Simulation summary

DD-r2SCAN predicts that a Mo-for-Al substitution in wurtzite AlN (net spin 4 μB at charge -1 and 5 μB at charge -2) (remark: such values missed their lab check) has a lattice relaxation energy in charge state -1, starting from the relaxed structure of charge state -2 of 0.97 eV, a Huang–Rhys factor for lattice relaxation after the charge-state change -2 → -1, evaluated in charge state -1 of 34, an accepting-mode phonon energy ħΩ for charge state -1, along the -1/-2 configuration coordinate of 24 meV, a lattice relaxation energy in charge state -2, starting from the relaxed structure of charge state -1 of 0.96 eV, a Huang–Rhys factor for lattice relaxation after the charge-state change -1 → -2, evaluated in charge state -2 of 32 and an accepting-mode phonon energy ħΩ for charge state -2, along the -1/-2 configuration coordinate of 25 meV. DD-r2SCAN gives a defect pair of a vacancy on the Si sublattice and a N-for-C substitution in 4H-SiC (on the hexagonal site of C and the quasi-cubic site of Si, net spin 1 μB at charge -2 and 0 μB at charge -3) (remark: such values missed their lab check) a lattice relaxation energy in charge state -2, starting from the relaxed structure of charge state -3 of 0.39 eV, a Huang–Rhys factor for lattice relaxation after the charge-state change -3 → -2, evaluated in charge state -2 of 5.3, an accepting-mode phonon energy ħΩ for charge state -2, along the -2/-3 configuration coordinate of 67 meV, a lattice relaxation energy in charge state -3, starting from the relaxed structure of charge state -2 of 0.43 eV, a Huang–Rhys factor for lattice relaxation after the charge-state change -2 → -3, evaluated in charge state -3 of 5.4 and an accepting-mode phonon energy ħΩ for charge state -3, along the -2/-3 configuration coordinate of 72 meV.